First-principles data

Crystal & Symmetry & Case & Theory & Remark & Magnetic moment [μB per atom] & expt. \\
\hline
Sr$_2$FeO$_2$F$_2$ & I4/mmm & - & r2SCAN-L & - & 0.5 & - \\
Sr$_2$Au$_2$NiO$_2$Se$_2$ & I4/mmm & - & AM05 & - & 0.0 & - \\
CuCo$_3$Pt$_2$ & P2/m & - & TASK & - & 1.2 & - \\
YErC$_4$ & Cmmm & keeping the LaYC$_4$ lattice & HSEsol & - & 0.5 & - \\
MnCo2Ge & Fm-3m & at 2.5 GPa & HISS & - & 1.9 & MnCo2Ge (L21, Fm-3m) at ambient pressure: saturation moment per atom = 1.28 μB (spontaneous magnetisation at 4.2 or 5 K) \\
MnCo$_5$Pt$_2$ & I4/mmm & - & HSE06 hybrid DFT & - & 1.9 & - \\
VMoSe$_2$Te$_2$ & P$\bar{6}$m2 & - & EV93 & - & 0.2 & - \\
PdFeOTe & P4/nmm & pressure: 1.5 GPa & DFT (PBEsol) & - & 0.8 & - \\
TaPd$_2$Ni & P4/mmm & - & HSE06 hybrid DFT & - & 0.3 & - \\
SrPdNi$_4$ & P$\bar{6}$m2 & - & DFT (PBEsol) & - & 0.3 & - \\
rhombohedral LaFeO3 & R-3c & - & LAK & - & 1.0 & LaFeO3 (orthorhombic perovskite, Pnma): saturation moment per atom = 0.0088 μB (single crystal, in a saturating field, weak ferromagnetic moment of canted antiferromagnet) \\
MnTeF & P3m1 & keeping the MnSeF lattice & r2SCAN+SOC & - & 1.5 & - \\
CrIr$_5$ & Cmmm & - & r2SCAN+rVV10 & - & 0.2 & - \\
Sr$_4$Mn$_4$Sn$_3$Ge & I4mm & - & r2SCAN meta-GGA & not the ground state & 1.6 & - \\
Fe$_6$TlGe & P4/mmm & - & DFT (PBEsol) & - & 1.7 & - \\
LaCuMnGe$_2$ & I$\bar{4}$m2 & - & DFT (PBEsol) & - & 0.7 & - \\